Calculated properties

r²SCAN+rVV10 predicts that Al_Ge in GeSb4Se4 (P-3m1) (1 out of 4) (remark: doubtful: the k-mesh, or the interpolation on it, may be too coarse) has a mean distance from the doped site to its 6 nearest neighbours of 2.675 Å.

r²SCAN+rVV10 gives Sn_Ge (site 1 of 2) in Ge3Te4 (R-3m) (1 out of 12) a mean distance from the doped site to its 6 nearest neighbours of 2.958 Å.

r²SCAN gives Co_Ge in perovskite zinc metagermanate (Pnma) (1 out of 8) (remark: doubtful: the run may have ended in a false, metastable or unconverged electronic or spin state) a mean distance from the doped site to its 6 nearest neighbours of 1.954 Å and a change in volume per atom of 0.568 %.

HSE06 gives P_Sb in Bi2KSbO6 (R3) (1 out of 4) a mean distance from the doped site to its 6 nearest neighbours of 1.751 Å.

HSE06 gives Sb_V in VTiO4 (Pca21) (1 out of 8) a mean distance from the doped site to its 6 nearest neighbours of 1.969 Å.

r²SCAN predicts that Ru_Zr (site 2 of 2) in ordered Hf0.25Zr0.5Ti0.25N (P3m1) (1 out of 8) (remark: doubtful: a label or description may not fit the structure that was computed) has a mean distance from the doped site to its 6 nearest neighbours of 2.334 Å.

HSE06 predicts that Si_Tl (6-fold site) in Tl2AgNaF6 (R3) (1 out of 6) has a mean distance from the doped site to its 6 nearest neighbours of 1.701 Å and a change in volume per atom of -2.244 %.

r²SCAN predicts that N_C in a sheet of Nb2CSe2 (1 out of 9) (remark: doubtful: the cells may differ in a second way, such as a distortion that only some of them made, so their differences needn't come from the stated change) has a mean distance from the doped site to its 6 nearest neighbours of 2.289 Å.

rev-vdW-DF2 predicts that Li_Te (6-fold site) in Te4O9 (R-3) (1 out of 8) has a mean distance from the doped site to its 6 nearest neighbours of 2.311 Å and a change in volume per atom of 6.789 %.

GGA-PBEsol predicts that Cu_Ca in tricalcium uranate (R-3) (1 out of 12) (remark: doubtful: the result may have an error that comes from the set-up or the analysis) has a mean distance from the doped site to its 6 nearest neighbours of 2.344 Å.

r²SCAN predicts that Al_Pb (next to 5 S and 1 Se) in Pb3S2Se (P4/mmm) (1 out of 12) has a mean distance from the doped site to its 6 nearest neighbours of 2.795 Å.

r²SCAN gives Pt_Pb in rock-salt lead selenide (Fm-3m) (1 out of 16) (remark: doubtful) a mean distance from the doped site to its 6 nearest neighbours of 2.704 Å.